Simulation summary

| crystal | space group | case | theory | ⁶⁹Ga nuclear quadrupole coupling eQV_zz/h [MHz] | spin-up minus spin-down electron count in the atom's Voronoi cell [electrons] |
|---|---|---|---|---|---|
| wurtzite GaN | P63mc | Mg on Ga's site next to P on N's site, charge 0, spin 1/2, about C3v symmetry, nucleus: Ga with 4 N at 1.93 to 1.98 Å, 4.92 Å from the atom with the most spin, mean of 3 alike | PBEsol on HSE06 geometries | 8.63 | 0.005 |